First-principles data

Compound  Symmetry  Case  Functional  Remark  Log10 of the equilibrium pairing constant (the pairs' concentration over the product of the lone atoms', all per host atom, in dilute solution at 100 °C)  Log10 of the equilibrium pairing constant (the pairs' concentration over the product of the lone atoms', all per host atom, in dilute solution at 400 °C)
Cu  Fm-3m  pair of substitutional Si and F atoms on the Cu sublattice, 108-atom host supercell  RPBE on rescaled r2SCAN geometries  not checked against measurements; only an order of magnitude, with no vibrational entropy  1.3  0.8
Al  Fm-3m  Ru-F complex (substitutional Ru and off-center substitutional F on two Al sites), 108-atom host supercell  PBEsol on rescaled r2SCAN geometries  not checked against measurements; takes r2SCAN's k-mesh correction, which is too large for this functional; may include binding to the vacancy beside F; may not be converged with the k-mesh; only an order of magnitude, with no vibrational entropy  3.3  2.3